Calculated properties

We ran r2SCAN on Ba4SrIr (C2/c) and found that its mean Bader charge (Ba) is 0.70 e, its mean Bader charge (Sr) is -0.63 e and its mean Bader charge (Ir) is -2.16 e.
When Hf3Zr3IrSb2 (P-62m) is calculated with r2SCAN, the mean interband ε2 from 800 to 2500 nm is 31.
We ran r2SCAN on SrRhIrGa2 (I-4m2) and found that its unscreened plasma energy of free electrons is 2.38 eV, its least unscreened plasma energy over polarisations is 2.17 eV, its lowest plasmon is 13.04 eV, its plasmonic quality −ε1/ε2 at 633 nm is 0.25, its sunlight absorbed by an opaque piece is 42 % and its daylight through a 10 nm film is 29 %.
When ZnMnSnS4 (Imma) is calculated with HSE06, the theoretical band gap is 0.69 eV.
When Ag4Au3Zn (Immm) is calculated with r2SCAN, the volume is 17.1 Å³ per atom.
When HfMn2Pd8 (C2/m) is calculated with r2SCAN, the states at the Fermi level is 0.44 per eV per atom.
When CaCoRhSi2 (I-4m2) is calculated with r2SCAN, the mean interband ε2 from 800 to 2500 nm is 26.
When TmPdGa2 (Cmcm) is calculated with r2SCAN (remark: metallic, and in good metals electrons carry most of the heat), the bulk over shear modulus is 1.98, the longitudinal sound speed is 4.41 km/s, the transverse sound speed is 2.42 km/s, the mean sound speed is 2.70 km/s, the Debye temperature is 308 K and the minimum lattice thermal conductivity is 0.76 W/(m K).